According to DD-PBE0, oxygen interstitial in a-Ga$_2$O$_3$ (at a site where it rests at charge 0 as a peroxide ion, with O bonded to Ga at 1.93 Å, Ga at 1.95 Å, and O bonded to Ga at 1.93 Å) (remark: a learned potential made the glass; not checked against measurements, and a related check on crystals missed; one site in one model) has a transition level below conduction band (0/-2) of 1.76 eV and a transition level above valence band (0/-2) of 3.20 eV.